When In on Ga's site next to a vacancy of Ga in wurtzite GaN (space group P63mc) (charge -1, spin 1, about Cs symmetry, nucleus: N with 2 Ga at 1.85 Å and 1 In at 2.04 Å, 3.3 Å from the atom with the most spin) is calculated with hybrid DFT (HSE06), the integrated p spin density inside the atomic PAW sphere is 0.074 electrons.
We ran hybrid DFT (HSE06) on Si-site P paired with O-site F in zircon-type HfSiO4 (charge -1, spin 1/2, about C1 symmetry, nucleus: O with 1 Si at 1.66 Å and 2 Hf at 2.07 to 2.28 Å, 2.87 Å from the atom with the most spin) (remark: this charge is never the stable one) and found that its integrated p spin density inside the atomic PAW sphere is 0.008 electrons.
When Ga-site Sn paired with O-site C in monoclinic Ga2O3 (charge 0, spin 1/2, on the Ga site with 6 O at a mean 2.00 Å and the O site with 3 Ga at a mean 1.87 Å, about Cs symmetry, nucleus: O with 3 Ga at 1.84 to 1.97 Å, 2.95 Å from the atom with the most spin) is calculated with hybrid DFT (HSE06) (remark: this charge is never the stable one), the integrated p spin density inside the atomic PAW sphere is 0.022 electrons.
We ran hybrid DFT (HSE06) on Al-site Ti paired with Al-site Sc in wurtzite AlN (charge -1, spin 1, about Cs symmetry, nucleus: N with 2 Al at 1.81 Å, 1 Ti at 2.03 Å and 1 Sc at 2.05 Å, 2.03 Å from the atom with the most spin) and found that its integrated p spin density inside the atomic PAW sphere is -0.010 electrons.
When Zr-site Mn in monoclinic ZrO2 (charge -1, spin 2, about C1 symmetry, nucleus: O with 1 Mn at 1.93 Å and 2 Zr at 2.06 Å, 1.93 Å from the atom with the most spin) is calculated with hybrid DFT (HSE06), the integrated p spin density inside the atomic PAW sphere is -0.029 electrons.
When Mg on B's site next to a vacancy of B in BN (space group F-43m) (charge -1, spin 1/2, about C1 symmetry, nucleus: N with 4 B at 1.55 to 1.58 Å, 2.42 Å from the atom with the most spin) is calculated with hybrid DFT (HSE06) (remark: the ground state is unsure), the integrated p spin density inside the atomic PAW sphere is 0.029 electrons.
We ran hybrid DFT (HSE06) on Hf-site Pd in m-HfO2 (charge -1, spin 1/2, about C1 symmetry, nucleus: O with 3 Hf at 2.14 to 2.29 Å and 1 Pd at 2.19 Å, 2.19 Å from the atom with the most spin) and found that its integrated p spin density inside the atomic PAW sphere is 0.009 electrons.
When Zr-site La in ZrSiO4 (space group I4_1/amd) (charge 0, spin 1/2, about C1 symmetry, nucleus: O with 1 Si at 1.59 Å, 1 Zr at 2.13 Å and 1 La at 2.46 Å, 2.43 Å from the atom with the most spin) is calculated with hybrid DFT (HSE06) (remark: the defect's images may have set the spin's place), the integrated p spin density inside the atomic PAW sphere is 0.077 electrons.
When O-site F paired with Zr-site Al in ZrHfO4 (space group Pc) (polar orthorhombic phase, Hf and Zr in alternate (001) planes, charge +1, spin 1/2, on the O site with 2 Hf and 1 Zr at a mean 2.11 Å, about C1 symmetry, nucleus: O with 2 Zr at 2.00 to 2.25 Å and 1 Hf at 2.13 Å, 2.78 Å from the atom with the most spin) is calculated with hybrid DFT (HSE06) (remark: a lower, rearranged state exists), the integrated p spin density inside the atomic PAW sphere is 0.028 electrons.
When N on the O site paired with N-site C in sinoite (Si2N2O) (charge -1, spin 1/2, about C1 symmetry, nucleus: N with 2 Si at 1.62 Å, part of the defect, 2.76 Å from the atom with the most spin) is calculated with hybrid DFT (HSE06), the integrated p spin density inside the atomic PAW sphere is 0.061 electrons.
We ran hybrid DFT (HSE06) on interstitial Ir in sapphire (Al2O3) (charge +2, spin 1/2, about Ci symmetry, nucleus: O with 4 Al at 1.88 to 2.08 Å and 1 Ir at 2.22 Å, 2.22 Å from the atom with the most spin, mean of 2 alike) and found that its integrated p spin density inside the atomic PAW sphere is 0.122 electrons.
We ran hybrid DFT (HSE06) on O-site N paired with O-site F in rocksalt MgO (charge +1, spin 1/2, about C2 symmetry, nucleus: N with 6 Mg at 2.10 to 2.17 Å, part of the defect and with the most spin) and found that its integrated p spin density inside the atomic PAW sphere is 0.501 electrons.
We ran hybrid DFT (HSE06) on Sn-site Zn paired with Sn-site Nb in cassiterite (SnO2) (charge +1, spin 1, about C1 symmetry, nucleus: O with 2 Sn at 2.15 to 2.17 Å and 1 Zn at 2.32 Å, with the most spin) and found that its integrated p spin density inside the atomic PAW sphere is 0.734 electrons.
We ran hybrid DFT (HSE06) on interstitial Cu paired with Si-site Zr in alpha-quartz SiO2 (space group P3_221) (charge 0, spin 1/2, about C1 symmetry, nucleus: O with 1 Si at 1.59 Å and 1 Zr at 1.94 Å, 4.05 Å from the atom with the most spin) (remark: this charge is never the stable one) and found that its integrated p spin density inside the atomic PAW sphere is 0.001 electrons.
When Hf on Y's site next to interstitial O in cubic Y2O3 (space group Ia-3) (charge 0, spin 1/2, on the Y site with 6 O at a mean 2.28 Å, about C1 symmetry, nucleus: O with 1 O at 2.16 Å, 1 Hf at 2.18 Å and 3 Y at 2.27 to 2.49 Å, 2.16 Å from the atom with the most spin) is calculated with hybrid DFT (HSE06) (remark: this charge is never the stable one), the integrated p spin density inside the atomic PAW sphere is 0.298 electrons.
We ran hybrid DFT (HSE06) on Fe on La's site in hexagonal La2O3 (space group P-3m1) (charge +3, spin 2, about C1 symmetry, nucleus: O with 5 La at 2.61 to 2.81 Å and 4 O at 2.87 to 2.95 Å, 3.43 Å from the atom with the most spin) (remark: this charge is never the stable one; a lower, rearranged state exists) and found that its integrated p spin density inside the atomic PAW sphere is 0.709 electrons.
We ran hybrid DFT (HSE06) on O-site N paired with O-site N in rutile GeO2 (charge +1, spin 1/2, about C1 symmetry, nucleus: N with 1 N at 1.44 Å and 2 Ge at 1.92 to 1.93 Å, part of the defect and with the most spin) (remark: this charge is never the stable one) and found that its integrated p spin density inside the atomic PAW sphere is 0.492 electrons.